formula, space group, method, remark, Li extraction potential at the weakest-binding occupied site [V], binding energy of the most easily removed Li atom [eV]
orthorhombic LiNdGeO4, "Pbcn, No. 60", r2SCAN, may include the filling of a band, 4.76, 4.76
cubic garnet Li3Nd3Te2O12, -, r2SCAN, may include the filling of a band, 5.88, 5.88
LiNdSn2O6, Pmc21, r2SCAN, may include the filling of a band, 5.44, 5.44